DFT results

1. Ga2PAs [C2]: GGA-PBE compression modulus 69 GPa
2. cubic BaSnO3 [Pm-3m]: SevenNet-0 (machine-learned potential) compression modulus 135 GPa; vs observed: bulk modulus 146 GPa (cubic, ceramic)